Computed values

Task: estimate the SevenNet-0+D3(BJ) (machine-learned potential) result for Se substituting for O (Se$_{\mathrm{O}}$) (site 1 of 8) in ZnMgO$_2$ (Cm) (1 in 16).
Answer: substitution energy 4.7 eV

Q: What does PET-MAD-S 1.6 (machine-learned potential) give for Ge substituting for P (Ge$_{\mathrm{P}}$) (site 4 of 4) in Ga$_3$P$_2$Sb (P3m1) (1 in 12)?
A: The substitution energy is 1.3 eV.

Task: estimate the rev-vdW-DF2 result for As substituting for Ge (site 1 of 3) in Si4Ge3Sn (P3m1) (1 in 12) (remark: doubtful: it includes the strain energy of another functional's geometry).
Answer: substitution energy 0.6 eV

Task: estimate the SevenNet-0 (machine-learned potential) result for N substituting for S (N$_{\mathrm{S}}$) (site 3 of 5) in HgCd$_4$S$_5$ (Cm) (1 in 15).
Answer: substitution energy 3.3 eV